{"compound": "cubic Sc2O3", "space_group": "Ia-3", "system": "Rh on Sc's site, on the 8a site with 6 O neighbours at a mean 2.12 Å", "method": "r2SCAN", "distance from the Rh atom to its nearest neighbour, O (charge -2) [Å]": 2.34, "displacement of the Rh atom from the lattice site (charge -2) [Å]": 0.02, "distance from the Rh atom to its nearest neighbour, O (charge -4) [Å]": 2.06, "displacement of the Rh atom from the lattice site (charge -4) [Å]": 1.21}
{"compound": "hafnium zirconate", "space_group": "P-1", "system": "Rh replacing Hf (RhHf), ordered alloy", "method": "DD-RSH-CAM", "remark": "this charge state isn't settled", "distance from the Rh atom to its nearest neighbour, O (charge +5) [Å]": 1.84, "displacement of the Rh atom from the lattice site (charge +5) [Å]": 0.34, "distance from the Rh atom to its nearest neighbour, O (charge +3) [Å]": 1.84, "displacement of the Rh atom from the lattice site (charge +3) [Å]": 0.42, "distance from the Rh atom to its nearest neighbour, O (charge +1) [Å]": 1.91, "displacement of the Rh atom from the lattice site (charge +1) [Å]": 0.29}